Formula, Symmetry, System, Functional, Remark, Result
bare (0001) β-Si₃N₄, -, "surface Si atom (bonded to 3 N, and to Cl of the adsorbate; 0.3 Å below the adsorbate-free surface's top heavy atom) beside the adsorbed product of the step SiCl3* → SiCl2* + Cl* (earlier: Si2Cl6 dissociates at its bond to SiCl3; SiCl3 = trichlorosilyl), surface coverage 0.67 nm⁻²", r²SCAN on r²SCAN+rVV10 geometries, "the surface is metastable, as it has a lower form; the product may have lower forms", "Q_Bader of Si (ground state) 2.98 e; net Bader charge of the core-ionized silicon atom, core-hole charge included 2.76 e"
clean MgO(100), -, "Si atom (bonded to 2 H and 2 I, and to O of the surface) of intact adsorbed SiH2I2, surface coverage 0.71 nm⁻²", r²SCAN on r²SCAN+rVV10 geometries, -, "Q_Bader of Si (ground state) 2.51 e; net Bader charge of the core-ionized silicon atom, core-hole charge included 1.62 e; gain in QTAIM electron population of the adsorbate due to the core hole (exaggerates the charge transfer) 0.30"
α-quartz germanium dioxide, P3₁21, "yttrium–silicon complex (Y_{Ge}–Si_{Ge}), charge -1, atom: Si with 4 O at 1.58 to 1.65 Å, part of the defect", r2SCAN, -, QTAIM atomic charge of Si in the ground state 3.22 e
monoclinic HfO₂(1̄11) hydroxylated to 2.3 bridged and 2.3 terminal OH groups/nm², -, "Si atom (in C4H11O3Si; bonded to 3 O, and to 2 O of the surface) of the adsorbed product of the step O-Si(OEt)3* + H2O → O-Si(OH)(OEt)2* + EtOH (earlier: Si(OEt)4 binds at O-H and loses OEt as EtOH), surface coverage 0.76 nm⁻²", r²SCAN on r²SCAN+rVV10 geometries, the product may have lower forms, "Q_Bader of Si (ground state) 3.20 e; net Bader charge of the core-ionized silicon atom, core-hole charge included 3.33 e; gain in QTAIM electron population of the adsorbate due to the core hole (exaggerates the charge transfer) 0.43"
amorphous Al2O3 between W(110) electrodes with 6.2 more O per nm², -, added Si atom (bonded to 4 O at 1.60 to 1.66 Å; 3.1 Å into the amorphous Al2O3 from the electrode's outer plane) at Si on Al's site (3.1 Å into the amorphous Al2O3 from the electrode's outer plane) in a stack, r2SCAN, "one small model of the interface; the stack has a lower, rebuilt form; includes a wider rearrangement of the stack", "topological (Bader) charge of Si in the ground state 3.33 e; change in the atom's electron count on creating its core hole, for bands within about 1 eV of the Fermi level 0.02"
4H-silicon carbide, -, "boron–boron complex (B_{C}–B_{C}), 4H phase, q = 0, C lattice site with 4 C–Si distances of 1.89 Å", r2SCAN, -, "Bader partial charge q on one silicon atom lying 1.4 Å from the defect center 2.27 e; Bader partial charge q on one silicon atom lying 2.4 Å from the defect center 2.59 e; Si Bader charge (mean of 3 atoms, 2.5 Å from defect centre) 2.60 e; C Bader charge (mean of 2 atoms, 2.7 Å from defect centre) -2.72 e; Si Bader charge (mean of 2 atoms, 3.3 Å from defect centre) 2.47 e; C Bader charge (mean of 2 atoms, 3.5 Å from defect centre) -2.73 e"
"clean (010) face of orthorhombic NiSi (Pnma, shortest axis b)", -, "surface Si atom (bonded to 4 Ni and Si, and to S of the adsorbate; 0.1 Å above the adsorbate-free surface's top heavy atom; one of 2 alike) beside intact adsorbed SF4, surface coverage 0.89 nm⁻²", r²SCAN on r²SCAN+rVV10 geometries, "the thin slab distorts; the surface is metastable, as it has a lower form; at best metastable, as a reacted form is lower", "Q_Bader of Si (ground state) 0.51 e; net Bader charge of the core-ionized silicon atom, core-hole charge included -0.32 e; spread of the Si 2p3/2 initial-state shifts across like atoms (highest minus lowest) 0.05 eV"
low (α) cristobalite SiO₂(101) with 4.9 Si-H per nm², -, "surface Si atom (bonded to 3 O, and to O of the adsorbate; 0.5 Å below the adsorbate-free surface's top heavy atom) beside reacted acetylacetone (enol) (turned into C5H9O2 (with H from the slab, on Si)), surface coverage 0.61 nm⁻²", r²SCAN on r²SCAN+rVV10 geometries, other products may be lower, "Q_Bader of Si (ground state) 3.23 e; net Bader charge of the core-ionized silicon atom, core-hole charge included 3.49 e"
NbB2, P6/mmm, "Si migration by the vacancy mechanism, on Nb's site, paired with a vacancy of Nb", r2SCAN, a structure wasn't relaxed in its final electronic state, Bader charge on Si at the saddle point 1.03 e; m_Si at the TS 0 μ_B; transition-state relaxation volume 1.3 Å3; d_min(Si-B) at the TS 2.12 Å; d_min(Si-Nb) at the TS 2.45 Å
MoC (molybdenum monocarbide), P6̄m2, "silicon diffusion by exchange with a vacancy, substitutional on the C site, paired with V_C", r2SCAN, -, Bader charge of Si in the lowest-energy configuration 0.17 e; local magnetic moment on Si in the most stable configuration 0 μ_B; relaxation volume Ω_rel of the lowest-energy state 9.0 Å3; shortest Si-Mo distance in the lowest-energy state 2.31 Å; shortest Si-C distance in the lowest-energy state 2.82 Å
"Ge(100)-p(2×2) (clean, buckled dimers)", -, "Si atom (bonded to H and 3 N) of intact adsorbed SiH(NMe2)3, surface coverage 0.78 nm⁻²", r²SCAN on r²SCAN+rVV10 geometries, -, "Q_Bader of Si (ground state) 2.92 e; net Bader charge of the core-ionized silicon atom, core-hole charge included 2.51 e; gain in QTAIM electron population of the adsorbate due to the core hole (exaggerates the charge transfer) 0.28"
adsorbate-free Cu (111) facet, -, "Si atom (bonded to 3 O and C) of intact adsorbed SiMe(OMe)3, surface coverage 1.14 nm⁻²", r²SCAN on r²SCAN+rVV10 geometries, -, Q_Bader of Si (ground state) 3.09 e
amorphous SiO₂ sandwiched between TiN(001) electrodes with 1.7 additional O atoms/nm², -, Si atom (bonded to 3 O at 1.62 to 1.68 Å and 1 Si at 2.46 Å; 1.4 Å from the defect's centre; 3.5 Å into the amorphous SiO2 from the electrode's outer plane) at an O vacancy (3.9 Å into the amorphous SiO2 from the electrode's outer plane) in a stack, r2SCAN, one small model of the interface, "topological (Bader) charge of Si in the ground state 2.57 e; change in the atom's electron count on creating its core hole, for bands within about 1 eV of the Fermi level 0.03"
"bare Si0.5Ge0.5(100), with buckled dimers (p(2×2))", -, "surface Si atom (bonded to Si and 2 Ge, and to Cl of the adsorbate; 0.4 Å below the adsorbate-free surface's top heavy atom) beside reacted TiCl4 (split into Cl3Ti (on Ge and Si) and Cl (on Si)), coverage 0.82 per nm²", r²SCAN on r²SCAN+rVV10 geometries, one random arrangement of the alloy; other products may be lower, "Q_Bader of Si (ground state) 0.74 e; net Bader charge of the core-ionized silicon atom, core-hole charge included -0.11 e"
TiTaN2, I41/amd, "Si migration by the interstitial mechanism, an ordered alloy", r2SCAN, -, Bader charge on Si at the saddle point 2.82 e; m_Si at the TS 0 μ_B; transition-state relaxation volume 19.4 Å3; d_min(Si-N) at the TS 1.69 Å; d_min(Si-Ti) at the TS 2.14 Å
adsorbate-free Pd (111) facet, -, "Si atom (in SiH; bonded to H, and to 3 Pd of the surface) of the adsorbed product of the step SiH4 → SiH3* + H*, surface coverage 0.95 nm⁻²", r²SCAN on r²SCAN+rVV10 geometries, the product may have lower forms, "Q_Bader of Si (ground state) 2.03 e; net Bader charge of the core-ionized silicon atom, core-hole charge included 0.75 e; gain in QTAIM electron population of the adsorbate due to the core hole (exaggerates the charge transfer) 1.94"